Computed values

At the GFN1-xTB (tight binding) level, In<sub>4</sub>PN<sub>3</sub> (space group #215) shows a shear modulus (Hill average) of 24.02 GPa, a Young's modulus (Hill average) of 64.91 GPa, an elastic constant C11 of 99.76 GPa, an elastic constant C12 of 58.98 GPa, an elastic constant C44 of 26.80 GPa and a Poisson's ratio (Hill average) of 0.351.
At the PBE level, Ga<sub>3</sub>MnLa<sub>10</sub> (space group #194) shows a formation energy of -0.18 eV per atom.
At the r2SCAN level, WMo5N6 (space group C2/m) (+3% uniaxial strain along [001]) shows a density of states within about 0.4 eV of the Fermi level of 0.485 states/eV per atom, an energy relative to the unstrained cell of 18.02 meV/atom and a uniaxial stress, positive in tension of 19.34 GPa.
At the PBEsol level, cubic perovskite lead metagermanate shows a lattice constant a of 3.841 Å, a density of 9.605 g/cm³, a mean distance to the nearest neighbour of 2.080 Å, a shortest distance from Ge to its first shell of neighbours of 1.921 Å and a longest distance from Ge to its first shell of neighbours of 1.921 Å. In experiments on PbGeO3 (phase not stated), the density is 6.54 g/cm³ (single crystal).
According to GFN1-xTB (tight binding), Ga<sub>8</sub>P<sub>3</sub>As<sub>5</sub> (space group #3) (-0.75% uniaxial strain along [100]) has an energy relative to the unstrained cell of 0.332 meV/atom and a uniaxial stress, positive in tension of -0.640 GPa.
According to PBE, Nb<sub>2</sub>TaHfSi<sub>4</sub> (space group #47) (at 20 GPa) has a lattice constant a of 3.526 Å, a lattice constant b of 4.481 Å, a lattice constant c of 7.419 Å, a density of 9.315 g/cm³ and a mean distance to the nearest neighbour of 2.551 Å.
According to PBE+U, Cd<sub>2</sub>AsVO<sub>6</sub> (space group #36) has a lattice constant a of 9.006 Å, a lattice constant b of 11.40 Å and a lattice constant c of 5.237 Å.
At the PBEsol level, SiGe<sub>2</sub>N<sub>4</sub> (space group #11) shows a lattice constant a of 7.878 Å, a lattice constant b of 3.022 Å, a lattice constant c of 7.911 Å, a density of 4.650 g/cm³, a mean distance to the nearest neighbour of 1.777 Å and a β of the conventional cell of 119.6 °.
According to HSE06@PBE, GeSi2N4 (space group Pm) (+1.5% uniaxial strain along [100]) has a theoretical band gap of 5.19 eV.
At the r2SCAN level, YAl3O6 (space group R3) (+1.6% uniaxial strain along [0001]) shows a lattice constant a of 5.006 Å, a lattice constant c of 13.39 Å, a density of 4.558 g/cm³, a mean distance to the nearest neighbour of 1.906 Å, a shortest distance from Al to its first shell of neighbours of 1.853 Å and a longest distance from Al to its first shell of neighbours of 1.990 Å.
At the PBEsol level, TaPb<sub>2</sub>FeO<sub>6</sub> (space group #225) shows a lattice constant a of 7.977 Å, a density of 9.776 g/cm³, a mean distance to the nearest neighbour of 2.153 Å, a shortest distance from Pb to its first shell of neighbours of 2.820 Å and a longest distance from Pb to its first shell of neighbours of 2.820 Å.
At the PET-OMat-S (machine-learned potential) level, frankdicksonite (barium difluoride) (+0.8% uniaxial strain along [111]) shows an energy relative to the unstrained cell of 0.259 meV/atom and a uniaxial stress, positive in tension of 0.498 GPa.
According to PBEsol+D3(BJ), Ba<sub>2</sub>Na<sub>2</sub>H<sub>3</sub>F<sub>3</sub> (space group #115) (at 6 GPa) has a volume of 13.0 Å³ per atom.
According to GW (G0W0@PBE), rock salt calcium sulphide has a theoretical band gap of 4.24 eV. When it is measured, the band gap is 4.41 eV.
According to r2SCAN, Y<sub>3</sub>C<sub>2</sub>Br (space group #164) (+1.5% biaxial strain in the (0001) plane) has a theoretical smallest direct gap of 0.472 eV.
According to PBEsol, GaInSb<sub>2</sub> (space group #8) (+1.2% biaxial strain in the (100) plane) has a volume of 32.0 Å³ per atom.